Computed values

At the rev-vdW-DF2 level, the band of the umbrella of GeH3 bonded to Ge (one mode per cell) at the reacting site after the step GeH4(g) → GeH3* + H* (at the two atoms of one dimer (bare Si and bare Ge)) on otherwise H-terminated Si(001)-2×1 (cell area 2.4 nm²) (remark: not checked against measurements; the product may have lower forms) shows an infrared intensity (per cell, field normal to the surface) of 100 km/mol.